Computed values

With DFT-r2SCAN, we obtain for ScRh3C (space group Pm-3m) a density of 9.01 g/cc, an energy relative to competing phases of 75 meV atom⁻¹, an atomization energy per atom of 6.14 eV atom⁻¹ and a N(E$_{F}$) of 0.09 per eV per atom.